[r²SCAN+rVV10] hydroxylated (-111) surface of monoclinic HfO2 with 2.3 terminal OH/nm² and 2.3 bridging OH/nm², band of the bend of OH bonded to two Hf (the higher in wavenumber of 2 such; 2 modes per cell) at the reacting site before the step O-H* + Si2Cl6 → O-Si(SiCl3)Cl2* + HCl (SiCl3 = trichlorosilyl), 1.3 nm² surface cell (remark: not checked against measurements): IR band intensity per simulation cell (electric field along the surface normal) = 2.0 km/mol
[PBEsol (partly with r²SCAN force constants) + T-matrix and Boltzmann transport] wurtzite InN (P63mc), Hf on In's site, charge +1, no free-carrier scattering, 1e20 defects/cm³ (remark: the same calculation in r2SCAN missed its lab check on dopants that give free carriers; the defect's scattering is probably a little low; the host's gap nearly or wholly closes in this functional): ⟨τph-def⁻¹⟩ at 0.5 THz = 0.011 ns⁻¹, ⟨τph-def⁻¹⟩ at 1 THz = 0.17 ns⁻¹, ⟨τph-def⁻¹⟩ at 1.5 THz = 0.80 ns⁻¹, ⟨τph-def⁻¹⟩ at 2 THz = 2.4 ns⁻¹, ⟨τph-def⁻¹⟩ at 3 THz = 5.8 ns⁻¹, ⟨τph-def⁻¹⟩ at 4 THz = 5.1 ns⁻¹